Simulation summary

At the LAK with a full core hole on r2SCAN geometries level, an O atom (neighbours Zn at 1.92 Å (which has 4 O), Zn at 1.93 Å (4 O), Zn at 1.95 Å (5 O), Zn at 2.07 Å (5 O)) in a-Ga-Zn-O (cation ratio Ga:Zn = 1:2) (pristine structure from quench run 6, 1 eV line broadening, absolute energy scale set by the measured peak of ZnO) (remark: not checked against measurements; a learned potential made the glass) shows a peak absorption cross section at the oxygen K edge (1st peak out of 3) of 0.81 Mb, an oxygen K-edge photoabsorption cross section at peak 2 of 3 of 0.98 Mb and an O K-edge XANES peak cross-section (peak 3 of 3) of 0.51 Mb.
At the r2SCAN with a full core hole level, an O atom (neighbours Ga at 1.84 Å (which has 4 O), In at 2.03 Å (4 O), In at 2.23 Å (4 O); 3.54 Å from the defect) at an O vacancy (charge 0; the missing O was bonded to 1 In and 2 Ga; nearest metals In at 1.6 Å, Ga at 1.7 Å, Ga at 2.4 Å, Ga at 3.2 Å and Ga at 3.7 Å) in a-In-Ga-O (cation ratio In:Ga = 1:2) (convolved with a 1 eV broadening function, energies calibrated on the observed peak of ZnO) (remark: not checked against measurements; a learned potential made the glass) shows a peak absorption cross section at the oxygen K edge (1st peak out of 4) of 0.88 Mb, an oxygen K-edge photoabsorption cross section at peak 2 of 4 of 0.74 Mb, an O K-edge XANES peak cross-section (peak 3 of 4) of 0.76 Mb and an oxygen K-edge X-ray absorption cross section at peak 4 of 4 of 0.56 Mb.
At the LAK with a full core hole on r2SCAN geometries level, an O atom (neighbours Ga at 1.81 Å (which has 4 O), Ga at 1.91 Å (3 O), Zn at 1.94 Å (4 O); 3.16 Å from the defect) at an O vacancy (charge 0; the missing O was bonded to 3 Ga; nearest metals Ga at 1.6 Å, Ga at 1.6 Å, Ga at 2.9 Å, Zn at 3.7 Å and Ga at 3.7 Å) in amorphous Ga-Zn oxide (Ga:Zn = 5:1) (1 eV broadening, energy scale calibrated to ZnO's measured peak) (remark: not checked against measurements; a learned potential made the glass) shows a peak absorption cross section at the oxygen K edge (1st peak out of 3) of 0.92 Mb, an oxygen K-edge photoabsorption cross section at peak 2 of 3 of 1.04 Mb and an O K-edge XANES peak cross-section (peak 3 of 3) of 0.35 Mb.
At the r2SCAN with half a core hole level, an O atom (neighbours Zn at 1.97 Å (which has 4 O), In at 2.15 Å (4 O), In at 2.22 Å (6 O), In at 2.34 Å (6 O); 2.69 Å from the defect) at an O vacancy (charge +2; the missing O was bonded to 3 In; nearest metals In at 2.0 Å, In at 2.5 Å, In at 3.4 Å, In at 3.5 Å and In at 3.7 Å) in a-In-Zn-O (cation ratio In:Zn = 2:1) (convolved with a 1 eV broadening function, energies calibrated on the observed peak of ZnO) (remark: not checked against measurements; a learned potential made the glass) shows a peak absorption cross section at the oxygen K edge (1st peak out of 2) of 1.20 Mb and an oxygen K-edge photoabsorption cross section at peak 2 of 2 of 0.74 Mb.